PBEsol run on Sc3Pt3CuGe2 (P-62m) finished: lowest optical phonon at the zone centre (negative if imaginary) = 52.53 cm⁻¹
EAM (force field) run on tetragonal TaMo2 (No. 123) finished: lowest optical phonon at the zone centre (negative if imaginary) = 83.97 cm⁻¹